Computed values

compound	space group	theory	N_3d(E_F) of Fe in states/(eV·Fe atom)	N_4d(E_F) of Pd in states/(eV·Pd atom)	N_5d(E_F) of Pt in states/(eV·Pt atom)
tetragonal FePd3Pt12	#123	r2SCAN	0.44	1.23	1.19